DFT results

Crystal; Symmetry; Case; Method; Electronic DOS in a window of about ±0.4 eV centered on the Fermi energy [states/eV per atom]
TiTa3Mo4; P4/mmm; neutral Ta vacancy (site 2 of 3), 32-atom cell; optB88-vdW; 0.968